[r2SCAN] tetragonal lanthanum nickel arsenide (LaNi4As3) (P4/mmm) (remark: metallic, and in good metals electrons carry most of the heat): B/G = 3.36, longitudinal acoustic velocity = 4.23 km/s, shear-wave speed c_s = 1.95 km/s, average acoustic velocity = 2.20 km/s, Debye temperature = 260 K, amorphous limit of the lattice thermal conductivity = 0.71 W/m·K